| formula | system | theory | m(SiO) within the atomic spheres at t = 6.22 fs [Bohr magnetons] | m(SiO) within the atomic spheres at t = 13.17 fs [Bohr magnetons] | m(SiO) within the atomic spheres at t = 21.6 fs [Bohr magnetons] | m(SiO) within the atomic spheres at t = 32.1 fs [Bohr magnetons] | m(SiO) within the atomic spheres at t = 44.1 fs [Bohr magnetons] | m(SiO) within the atomic spheres at t = 61.56 fs [Bohr magnetons] |
|---|---|---|---|---|---|---|---|---|
| Si0.5Ge0.5(100)-(2×1), with one H on each dimer atom, then modified (added O: 6.5 per nm²) | recoil ejection of SiO from the surface, kick along the outward normal to the group SiO as a whole with ligands that it shared with its neighbours, which has 1 Si-Ge, 2 Si-O and 1 O-Si bonds to the surface and whose Si lies 2.45 Å below the highest atom, 1.22 nm² cell at 0 K, one trajectory after a recoil of 17.73 eV | r²SCAN molecular dynamics | 0.00 | 0.00 | 0.00 | 0.00 | 0.00 | 0.00 |